Simulation summary

At the DFT-LDA level, Ti5AlI2 [I4/mmm] (-2% uniaxial strain along [001]) shows a computed electronic band gap of 0.00 eV.

At the GGA-PBE level, ordered Sn0.25Si0.25Ge0.5 [Cm, monoclinic] (+2% uniaxial strain along [100], other dimensions held) shows a computed electronic band gap of 0.00 eV.

According to PBE0@PBE, Ge1 O2 Pb1 [P4mm, tetragonal] has a computed electronic band gap of 2.32 eV.

In the lab, Sb2Se3 (Pnma) shows a band gap of 1.15 eV. At the RPBE+D3 level, Sb2Se3 [Pnma] shows a computed electronic band gap of 0.82 eV.

According to r²SCAN, the cadmium tin oxide CdSnO2 [P4/nmm, tetragonal] (at 3 GPa) has a computed electronic band gap of 0.00 eV.

At the GGA-PBEsol level, ordered Ba0.5Sr0.5Hf0.5Ti0.5O3 [F-43m, cubic] (at 5 GPa) shows a computed electronic band gap of 2.54 eV.

When GeO2 (rutile, P42/mnm) is measured, the band gap is 4.68 eV. At the LAK level, cristobalite-type germania [P4_12_12, tetragonal] shows a computed electronic band gap of 4.23 eV.

According to r²SCAN, ordered Sn0.375Si0.125Ge0.5 [Amm2, orthorhombic] (+1.6% uniaxial strain along [001]) has a computed electronic band gap of 0.00 eV.

Experimentally, unstrained NiCl2 (R-3m) has a band gap of 4.7 eV. According to HSE, CdCl2-type NiCl2 [R-3m] (-1% biaxial strain in the (0001) plane) has a computed electronic band gap of 3.98 eV.

According to r2SCANh, ordered Cd0.5Hg0.5Te [Cm, monoclinic] has a computed electronic band gap of 0.67 eV.

At the HSE06@PBE level, KBiO2 [R-3m] (at 15 GPa) shows a computed electronic band gap of 1.98 eV.

In the lab, MgTe (P63mc) shows a band gap of 3.49 eV (β, wurtzite, direct). At the GGA-PBE level, wurtzite MgTe [P63mc] shows a computed electronic band gap of 2.36 eV.

At the r²SCAN level, intermetallic WMoAgAl5 [P4/mmm, tetragonal] (+1.2% biaxial strain in the (100) plane) shows a computed electronic band gap of 0.00 eV.

According to r²SCAN, a freestanding sheet of ordered GaTe0.25Se0.25S0.5 has a computed electronic band gap of 1.83 eV.

According to GFN1-xTB (tight binding), a sheet of NbWS4 (-2% uniaxial strain in its plane, at right angles to a shortest lattice vector) has a computed electronic band gap of 0.00 eV.

According to HSE, the strontium titanium ruthenium oxide Sr2TiRuO6 [P4/mmm, tetragonal] (at 3 GPa) has a computed electronic band gap of 0.00 eV.

At the WC level, Ge2 Pb1 Si1 [Pmm2, orthorhombic] (+6.75% shear strain between [100] and [001]) shows a computed electronic band gap of 0.00 eV.

According to r²SCAN, ZrTa2Si6 [C222] (-2.4% biaxial strain in the (010) plane) has a computed electronic band gap of 0.00 eV.

According to HSE03, the zinc indium aluminum oxide ZnInAlO4 [Imma, orthorhombic] (-3% uniaxial strain along [010]) has a computed electronic band gap of 3.75 eV.

According to HSE, In2Ga2P3Sb [Amm2] (remark: doubtful: the step to a band edge, which was taken from another method's bands, may not hold here) has a computed electronic band gap of 0.00 eV.

According to HSE06@PBE, ordered K0.5Li0.5Ta0.5Nb0.5O3 [R3, rhombohedral] has a computed electronic band gap of 4.51 eV.

According to PBEsol+D3, a freestanding sheet of indium(III) telluride has a computed electronic band gap of 0.59 eV.

At the GGA-PBE level, W3GeSi5 [Cm] (+1.5% shear strain between [001] and [010]) shows a computed electronic band gap of 0.00 eV.

According to GGA-PBE, ZnWO4 [P2/c] (+2% biaxial strain in the (100) plane) has a computed electronic band gap of 2.80 eV.